First-principles data

alpha-Si3N4 (P31c, no. 159), calcium incorporated on the silicon sublattice (Ca_Si), 6c site, 4-fold coordinated by nitrogen, average site–N distance 1.74 Å by HSE06 (remark: a charge may not be stable) => E_ZPL (electron capture, initial charge -1) 3.43 eV, structural relaxation energy after a defect of charge -1 captures an electron 0.98 eV, ⟨ħω⟩ (e⁻ capture, initial q = -1) 91 meV, HR factor S, lower limit (e⁻ capture, charge state -1) 10.8, classical activation energy for non-radiative electron capture by a centre of charge -1 1.52 eV, photoluminescence peak energy for radiative recombination of a conduction-band electron with the defect in charge state -1 2.44 eV
anatase TiO2, interstitial carbon atom (C_i) by DD-RSH-CAM (remark: a lower state may be missing; not converged with the cell's size; this method missed its lab check on levels) => ZPL energy for hole capture by the +3 charge state 3.80 eV, E_rel (h⁺ capture at q = +3) 1.10 eV, average phonon energy ⟨ħω⟩ for hole trapping at a defect of charge +3 89 meV, lower bound on the HR factor for hole capture at charge +3 12.3, ΔE_b (classical, nonradiative hole capture, q = +3) 1.65 eV, PL peak position for radiative hole capture by the +3 charge state 2.70 eV
zinc-blende ZnSe (F-43m), P on Se's site by HSE06 (remark: not checked against measurements) => E_ZPL (electron capture, initial charge 0) 2.00 eV, structural relaxation energy after a defect of charge 0 captures an electron 0.33 eV, ⟨ħω⟩ (e⁻ capture, initial q = 0) 28 meV, HR factor S, lower limit (e⁻ capture, charge state 0) 11.8, classical activation energy for non-radiative electron capture by a centre of charge 0 2.11 eV, photoluminescence peak energy for radiative recombination of a conduction-band electron with the defect in charge state 0 1.67 eV
wurtzite AlN (P63mc, no. 186), interstitial titanium atom (Ti_i) by r2SCAN with HSE06 band edges (remark: a lower state may be missing; an unsure finite-size correction) => E_ZPL (electron capture, initial charge +3) 3.27 eV, structural relaxation energy after a defect of charge +3 captures an electron 0.75 eV, ⟨ħω⟩ (e⁻ capture, initial q = +3) 89 meV, HR factor S, lower limit (e⁻ capture, charge state +3) 8.4, classical activation energy for non-radiative electron capture by a centre of charge +3 2.13 eV, full width at half maximum of the emission band at room temperature for electron capture at charge +3 0.63 eV
B-Ta2O5, interstitial ruthenium atom (Ru_i) by r2SCAN with HSE06 band edges (remark: a lower state may be missing; a charge may not be stable) => E_ZPL (electron capture, initial charge +3) 2.54 eV, structural relaxation energy after a defect of charge +3 captures an electron 0.88 eV, ⟨ħω⟩ (e⁻ capture, initial q = +3) 62 meV, HR factor S, lower limit (e⁻ capture, charge state +3) 14.3, classical activation energy for non-radiative electron capture by a centre of charge +3 0.78 eV, full width at half maximum of the emission band at room temperature for electron capture at charge +3 0.60 eV
3C-SiC (F-43m), Ir on Si's site by DD-RSH-CAM => ZPL energy for hole capture by the 0 charge state 2.01 eV, E_rel (h⁺ capture at q = 0) 0.27 eV, average phonon energy ⟨ħω⟩ for hole trapping at a defect of charge 0 87 meV, lower bound on the HR factor for hole capture at charge 0 3.1, ΔE_b (classical, nonradiative hole capture, q = 0) 2.81 eV, PL peak position for radiative hole capture by the 0 charge state 1.74 eV
anosovite-type Ta3N5, interstitial nickel atom (Ni_i) by HSE06 (remark: a lower state may be missing; this method missed its lab check on levels) => ZPL energy for hole capture by the +1 charge state 1.19 eV, E_rel (h⁺ capture at q = +1) 0.90 eV, average phonon energy ⟨ħω⟩ for hole trapping at a defect of charge +1 39 meV, ΔE_b (classical, nonradiative hole capture, q = +1) 0.02 eV
2H-MoS2 (P63/mmc), interstitial As by r2SCAN+rVV10 with HSE06 band edges (remark: a lower state may be missing) => ZPL energy for hole capture by the 0 charge state 0.82 eV, E_rel (h⁺ capture at q = 0) 0.08 eV, average phonon energy ⟨ħω⟩ for hole trapping at a defect of charge 0 25 meV, lower bound on the HR factor for hole capture at charge 0 3.3, ΔE_b (classical, nonradiative hole capture, q = 0) 1.71 eV, PL band width W(300 K) for hole capture by the 0 state 0.16 eV
CuAu-ordered GaAlAs2, titanium incorporated on the gallium sublattice (Ti_Ga), chemically ordered alloy by r2SCAN with HSE06 band edges (remark: this method missed its lab check on levels) => E_ZPL (electron capture, initial charge +1) 1.10 eV, structural relaxation energy after a defect of charge +1 captures an electron 0.11 eV, ⟨ħω⟩ (e⁻ capture, initial q = +1) 33 meV, HR factor S, lower limit (e⁻ capture, charge state +1) 3.4, classical activation energy for non-radiative electron capture by a centre of charge +1 2.14 eV, full width at half maximum of the emission band at room temperature for electron capture at charge +1 0.19 eV
HfZrO4 (Cmmm, no. 65), antimony incorporated on the hafnium sublattice (Sb_Hf) by r2SCAN with HSE06 band edges (remark: this method missed its lab check on levels) => ZPL energy for hole capture by the -1 charge state 2.97 eV, E_rel (h⁺ capture at q = -1) 1.10 eV, average phonon energy ⟨ħω⟩ for hole trapping at a defect of charge -1 68 meV, lower bound on the HR factor for hole capture at charge -1 16.2, ΔE_b (classical, nonradiative hole capture, q = -1) 0.80 eV, PL band width W(300 K) for hole capture by the -1 state 0.69 eV
ScAl7N8 (Cm, no. 8), interstitial ruthenium atom (Ru_i), chemically ordered alloy by HSE06 (remark: a lower state may be missing; this method missed its lab check on levels) => ZPL energy for hole capture by the +1 charge state 3.27 eV, E_rel (h⁺ capture at q = +1) 1.56 eV, PL peak position for radiative hole capture by the +1 charge state 1.71 eV, PL band width W(300 K) for hole capture by the +1 state 0.74 eV
GaAl7N8 (Cm, no. 8), interstitial boron atom (B_i), chemically ordered alloy by r2SCAN with HSE06 band edges (remark: a lower state may be missing; an unsure finite-size correction) => E_ZPL (electron capture, initial charge +3) 2.90 eV, structural relaxation energy after a defect of charge +3 captures an electron 1.06 eV, ⟨ħω⟩ (e⁻ capture, initial q = +3) 71 meV, HR factor S, lower limit (e⁻ capture, charge state +3) 15.0, classical activation energy for non-radiative electron capture by a centre of charge +3 0.80 eV, full width at half maximum of the emission band at room temperature for electron capture at charge +3 0.69 eV
sinoite (Si2ON2), bismuth incorporated on the silicon sublattice (Bi_Si) by DD-RSH-CAM (remark: this method missed its lab check on levels) => E_ZPL (electron capture, initial charge 0) 4.53 eV, structural relaxation energy after a defect of charge 0 captures an electron 1.21 eV, ⟨ħω⟩ (e⁻ capture, initial q = 0) 81 meV, classical activation energy for non-radiative electron capture by a centre of charge 0 2.27 eV, photoluminescence peak energy for radiative recombination of a conduction-band electron with the defect in charge state 0 3.32 eV, full width at half maximum of the emission band at room temperature for electron capture at charge 0 0.77 eV
tausonite (SrTiO3), interstitial chromium atom (Cr_i) by DD-RSH-CAM (remark: a lower state may be missing; this method missed its lab check on levels) => E_ZPL (electron capture, initial charge +3) 2.43 eV, structural relaxation energy after a defect of charge +3 captures an electron 2.59 eV, ⟨ħω⟩ (e⁻ capture, initial q = +3) 49 meV, HR factor S, lower limit (e⁻ capture, charge state +3) 53.2, classical activation energy for non-radiative electron capture by a centre of charge +3 0.00 eV
hexagonal CdS, interstitial zinc atom (Zn_i) by HSE06 (remark: a lower state may be missing; a charge may not be stable; this method missed its lab check on levels) => ZPL energy for hole capture by the +1 charge state 1.89 eV, E_rel (h⁺ capture at q = +1) 0.74 eV, average phonon energy ⟨ħω⟩ for hole trapping at a defect of charge +1 26 meV, lower bound on the HR factor for hole capture at charge +1 28.9, ΔE_b (classical, nonradiative hole capture, q = +1) 0.44 eV, PL peak position for radiative hole capture by the +1 charge state 1.15 eV
cubic Y2O3 (Ia-3, no. 206), lithium incorporated on the yttrium sublattice (Li_Y), Wyckoff 8a site, 6-fold coordinated by O, mean neighbour distance 2.28 Å by DD-RSH-CAM => E_ZPL (electron capture, initial charge -1) 4.48 eV, structural relaxation energy after a defect of charge -1 captures an electron 1.41 eV, ⟨ħω⟩ (e⁻ capture, initial q = -1) 50 meV, HR factor S, lower limit (e⁻ capture, charge state -1) 28.0, classical activation energy for non-radiative electron capture by a centre of charge -1 1.67 eV, photoluminescence peak energy for radiative recombination of a conduction-band electron with the defect in charge state -1 3.07 eV
monoclinic Ga2O3, interstitial cobalt atom (Co_i) by r2SCAN with HSE06 band edges (remark: a lower state may be missing; an unsure finite-size correction) => E_ZPL (electron capture, initial charge +3) 2.80 eV, structural relaxation energy after a defect of charge +3 captures an electron 1.02 eV, full width at half maximum of the emission band at room temperature for electron capture at charge +3 0.63 eV
α-AlF3 (R-3c), interstitial W by HSE06 (remark: a lower state may be missing; this method missed its lab check on levels) => E_ZPL (electron capture, initial charge +3) 6.42 eV, structural relaxation energy after a defect of charge +3 captures an electron 3.14 eV, ⟨ħω⟩ (e⁻ capture, initial q = +3) 45 meV, HR factor S, lower limit (e⁻ capture, charge state +3) 69.8, classical activation energy for non-radiative electron capture by a centre of charge +3 0.85 eV, photoluminescence peak energy for radiative recombination of a conduction-band electron with the defect in charge state +3 3.27 eV
zincblende GeSi, interstitial arsenic atom (As_i) by DD-RSH-CAM (remark: a lower state may be missing; this method missed its lab check on levels) => E_ZPL (electron capture, initial charge +1) 0.52 eV, structural relaxation energy after a defect of charge +1 captures an electron 0.19 eV, ⟨ħω⟩ (e⁻ capture, initial q = +1) 24 meV, classical activation energy for non-radiative electron capture by a centre of charge +1 0.14 eV, photoluminescence peak energy for radiative recombination of a conduction-band electron with the defect in charge state +1 0.33 eV, full width at half maximum of the emission band at room temperature for electron capture at charge +1 0.24 eV
B3 AlAs, ruthenium incorporated on the aluminum sublattice (Ru_Al) by DD-RSH-CAM => E_ZPL (electron capture, initial charge +1) 1.36 eV, structural relaxation energy after a defect of charge +1 captures an electron 0.25 eV, ⟨ħω⟩ (e⁻ capture, initial q = +1) 30 meV, HR factor S, lower limit (e⁻ capture, charge state +1) 8.4, classical activation energy for non-radiative electron capture by a centre of charge +1 1.22 eV, photoluminescence peak energy for radiative recombination of a conduction-band electron with the defect in charge state +1 1.10 eV
BN (F-43m), interstitial Ru by r2SCAN with HSE06 band edges (remark: a lower state may be missing; an unsure finite-size correction; a charge may not be stable) => ZPL energy for hole capture by the +1 charge state 3.68 eV, E_rel (h⁺ capture at q = +1) 0.71 eV, average phonon energy ⟨ħω⟩ for hole trapping at a defect of charge +1 110 meV, lower bound on the HR factor for hole capture at charge +1 6.4, ΔE_b (classical, nonradiative hole capture, q = +1) 3.11 eV, PL band width W(300 K) for hole capture by the +1 state 0.67 eV
cubic Dy2O3, interstitial boron atom (B_i) by DD-RSH-CAM (remark: a lower state may be missing; this method missed its lab check on levels) => ZPL energy for hole capture by the +2 charge state 4.80 eV, E_rel (h⁺ capture at q = +2) 0.99 eV, average phonon energy ⟨ħω⟩ for hole trapping at a defect of charge +2 51 meV, lower bound on the HR factor for hole capture at charge +2 19.2, ΔE_b (classical, nonradiative hole capture, q = +2) 3.70 eV, PL peak position for radiative hole capture by the +2 charge state 3.82 eV
rhombohedral YOF (R-3m), Ru on Y's site by HSE06 => ZPL energy for hole capture by the -1 charge state 3.49 eV, E_rel (h⁺ capture at q = -1) 1.24 eV, average phonon energy ⟨ħω⟩ for hole trapping at a defect of charge -1 61 meV, lower bound on the HR factor for hole capture at charge -1 20.1, ΔE_b (classical, nonradiative hole capture, q = -1) 1.03 eV, PL peak position for radiative hole capture by the -1 charge state 2.25 eV
zircon-type ZrSiO4, interstitial tungsten atom (W_i) by DD-RSH-CAM (remark: a lower state may be missing; this method missed its lab check on levels) => ZPL energy for hole capture by the +2 charge state 4.28 eV, E_rel (h⁺ capture at q = +2) 1.00 eV, average phonon energy ⟨ħω⟩ for hole trapping at a defect of charge +2 79 meV, lower bound on the HR factor for hole capture at charge +2 12.7, ΔE_b (classical, nonradiative hole capture, q = +2) 2.68 eV, PL peak position for radiative hole capture by the +2 charge state 3.28 eV